HfO2:Sc,W (12.5 and 6.25 cat%, respectively) in the monoclinic P21/c phase, zero external stress, random alloy modelled by one Hf26Sc4W2O64 SQS by DFT-HSE06 (remark: not checked against measurements) -> shortest edge length of the pseudo-cubic unit cell 5.109 Å, middle pseudocubic lattice parameter 5.155 Å, maximum pseudocubic lattice parameter 5.289 Å
CoSi [P213], free-standing 0.62 nm thick (110) film, 12 atomic layers, both faces Si-terminated and cut 0.58 Å above the next Co/Si layer, with 3.7 O atoms/nm² adsorbed in an ordered layer on the top face, 300 K, current along [1-10] by RPBE on rescaled r²SCAN geometries (remark: not checked against measurements; functionals differ widely on its moments) -> ballistic conductance normalised to width 2.68 G₀/nm, G_ballistic/A 0.329 ×10¹⁵ S/m², ballistic conductance per unit area normalised by its bulk value 4.37, σ/σ_bulk (same constant τ) 5.25, relative contribution of the majority spin channel to the total ballistic conductance 69 %, G_bal/G_bal,clean along the same crystal direction 0.966
amorphous In-Ga-Zn-O (In:Ga:Zn = 3:1:1), O atom (bonded to 3 In; 1.72 Å from the defect) at interstitial H (charge +1; as a hydroxyl; nearest metals In at 2.3 Å, In at 2.6 Å, In at 2.7 Å, In at 2.9 Å and In at 3.3 Å) by DFT-r2SCAN (remark: not checked against measurements; a learned potential made the glass; includes a lasting rearrangement of the glass; without the cell's charged background, about 0.2 eV higher per unit of positive charge; with the core hole its sign may differ) -> initial-state O 1s core-level shift (CLS) from the mean O binding energy in the defect-free film -0.29 eV, change in the atom's initial-state O 1s binding energy on introducing the defect -0.12 eV
C [Fd-3m], Be on C's site next to O on C's site, charge -1, spin 1/2, about Cs symmetry, nucleus: Be with 1 O at 1.62 Å and 3 C at 1.64 to 1.65 Å, part of the defect, 2.75 Å from the atom with the most spin by DFT-HSE06 -> ⁹Be hyperfine eigenvalue with the smallest magnitude 0.24 MHz, intermediate-magnitude principal ⁹Be hyperfine value 0.49 MHz, largest-magnitude principal ⁹Be hyperfine value -1.21 MHz